Q: What does rev-vdW-DF2 give for the band of the Al-O stretch of OH bonded to Al (mixed with the motion of the slab's own bonds; one mode per cell) at the reacting site after the step O-H* + Hf(NMe2)4 → O-Hf(NMe2)3* + HNMe2 on AlN(10-10) with all Al on-top sites singly occupied by OH and all N on-top sites by H (0.9 nm² supercell) (remark: the product may have lower forms)?
A: The harmonic wavenumber is 761 cm-1.

Q: What does r²SCAN+rVV10 give for the band of the skeletal bend at CH bonded to two C and Ru (the lower in wavenumber of 2 such; 2 modes per cell) at the reacting site after the step RuCp2 → Ru(C5H5)* + C5H5* on bare Mo(110) (1.1 nm² cell) (remark: such values missed their lab check in r2SCAN+rVV10; the product may have lower forms)?
A: The harmonic wavenumber (intensity-weighted mean) is 586 cm-1 and the harmonic wavenumber with D in place of H is 518 cm-1.

Task: estimate the HSE06 at r²SCAN's lattice result for N on O's site next to interstitial H in MgO [Fm-3m] (charge +1, Cs but nearly C3v symmetry, local vibrational mode: the 2nd highest of 3, a bend or wag of H across its bond to N).
Answer: harmonic wavenumber 1180 cm-1

Q: What does PBEsol at r²SCAN's lattice give for a defect pair of substitutional Si on the As site and a H interstitial (Si_As–H_i) in cubic boron monoarsenide (charge 0, Cs symmetry, local vibrational mode: the highest of 9, mainly a stretch of B-H) (remark: rough, as the stretch pulls hard on its neighbours)?
A: The harmonic wavenumber (64-site cell, one k-point) is 2439 cm-1.

Task: estimate the r²SCAN+rVV10 result for the band of the Hf-O stretch of O bonded to three Hf and Si (mixed with the skeletal bend at Si bonded to two Cl, two O and Si; one mode per cell) at the reacting site after the step O-H* + Si2Cl6 → O-Si(SiCl3)Cl2* + HCl (SiCl3 = trichlorosilyl) on OH-covered monoclinic HfO2(-111) (2.3 terminal OH nm⁻², 2.3 bridging OH nm⁻²) (1.3 nm² supercell) (remark: such values missed their lab check in r2SCAN+rVV10; the product may have lower forms; less sure, as it couples to atoms that were held).
Answer: harmonic wavenumber 452 cm-1 and harmonic wavenumber with D in place of H 451 cm-1

Task: estimate the rev-vdW-DF2 result for the band of the Ge-B stretch of BH2 bonded to two Ge (the lower in wavenumber of 2 such; one mode per cell) at the reacting site after the step BH3(g) + H* → BH2* + H2(g) (at a surface Ge atom next to Ge) on H:Si(001)-2×1 (2.4 nm² supercell) (remark: the product may have lower forms).
Answer: harmonic wavenumber 341 cm-1

Q: What does r²SCAN+rVV10 give for a gain peak (mostly the S-H stretch of weakly hydrogen-bonded SH bonded to Mo) in the infrared difference spectrum (after less before, reacting groups only, field normal to the surface, 20 cm-1 line width) of the step O-MoOCl3* + H2S → O-MoOCl2(SH)* + HCl (earlier: MoOCl4 binds at O-H and loses Cl as HCl) on hydroxylated α-cristobalite SiO2(101) (single silanols, 4.9 OH/nm²) (1.6 nm² supercell) (remark: such values missed their lab check in r2SCAN+rVV10; the product may have lower forms)?
A: The harmonic wavenumber is 2625 cm-1.

Task: estimate the HSE06 at r²SCAN's lattice result for Al on Y's site next to Ge on Y's site in cubic Y2O3 [Ia-3] (charge -1, C1 symmetry, local vibrational mode: the 3rd highest of 3 found about its light atoms, mostly of atoms other than the defect's Al) (remark: its lab check passed, but had no case like this; may lie within the host's longitudinal optical band).
Answer: harmonic wavenumber 629 cm-1

Q: What does RPBE at r²SCAN's lattice give for a defect pair of substitutional Cu on the Ga site and a Li interstitial (Cu_Ga–Li_i) in zinc-blende gallium monoarsenide [F-43m, cubic] (charge -1, C3v symmetry, local vibrational mode: the 2nd highest of 2, 2-fold degenerate)?
A: The harmonic wavenumber (64-site cell, one k-point) is 348 cm-1.

Q: What does r²SCAN+rVV10 give for the band of the Mo-O stretch of O bonded to Mo (mixed with the bend of OH bonded to Si; one mode per cell) at the reacting site after the step O-H* + MoO2Cl2 → O-MoO2Cl* + HCl on 4H-SiC(0001), with one OH on each top Si atom (1.0 nm² cell) (remark: an idealized termination; the product may have lower forms)?
A: The harmonic wavenumber is 976 cm-1 and the harmonic wavenumber with D in place of H is 974 cm-1.

Q: What does r²SCAN+rVV10 give for the band of the C-C stretch of CH3 bonded to C (mixed with the C-C stretch of C bonded to three C and Ru; the lower in wavenumber of 2 such; one mode per cell) at the reacting site after the step Ru(dmbd)(CO)3 → Ru(dmbd)(CO)2* + CO* (dmbd = 2,3-dimethylbutadiene) on pristine Al(111) (1.1 nm² supercell) (remark: such values missed their lab check in r2SCAN+rVV10; the product may have lower forms)?
A: The harmonic wavenumber is 738 cm-1 and the harmonic wavenumber with D in place of H is 652 cm-1.

Q: What does PBEsol give for the band of the antisymmetric Zr-F stretch of F bonded to three Zr (mixed with the Zr-F stretch of F bonded to two Zr; one mode per cell) on fluorinated monoclinic ZrO2(-111), with 18.0 F per nm² (1.3 nm² supercell) (remark: such values missed their lab check in r2SCAN+rVV10)?
A: The harmonic wavenumber is 502 cm-1.

Q: What does HSE06 give for a defect pair of a substitutional S impurity and a substitutional S impurity (S_Ge–S_Ge) in germanium-I (at the measured lattice, charge +2, D3d symmetry, local vibrational mode: the 2nd highest of 2, 2-fold degenerate)?
A: The harmonic wavenumber (64-site cell, one k-point) is 311 cm-1.

Task: estimate the r²SCAN+rVV10 result for a loss peak (mostly the Si-H stretch of SiH3 bonded to O; the lower in wavenumber of 2 such) in the infrared difference spectrum (after less before, reacting groups only, field normal to the surface, 20 cm-1 line width) of the step O-SiH3* + H2O → O-SiH2(OH)* + H2 (earlier: SiH3(NiPr2) binds at O-H and loses NiPr2 as HNiPr2) on amorphous InGaZnO4 surface with 6.9 OH groups per nm² (1.2 nm² supercell) (remark: such values missed their lab check in r2SCAN+rVV10; one small patch, and a learned potential made the glass; the product may have lower forms).
Answer: harmonic wavenumber 2167 cm-1

Task: estimate the r²SCAN+rVV10 result for the band of the antisymmetric deformation of CH3 bonded to C (the higher in wavenumber of 2 such; 3 modes per cell) at the reacting site after the step ZnEt2 → ZnEt* + Et* on Ru(0001), with a quarter layer of O in hcp hollows (2×2) (1.0 nm² supercell) (remark: such values missed their lab check in r2SCAN+rVV10; the product may have lower forms).
Answer: harmonic wavenumber (intensity-weighted mean) 1483 cm-1 and harmonic wavenumber with D in place of H 1068 cm-1

Task: estimate the rev-vdW-DF2 result for the band of the C-C stretch of CH bonded to two C and Ru (the higher in wavenumber of 2 such; 2 modes per cell) at the reacting site after the step RuCp2 → Ru(C5H5)* + C5H5* on pristine Rh(111) (1.0 nm² supercell) (remark: such values missed their lab check in r2SCAN+rVV10; the product may have lower forms).
Answer: harmonic wavenumber (intensity-weighted mean) 1340 cm-1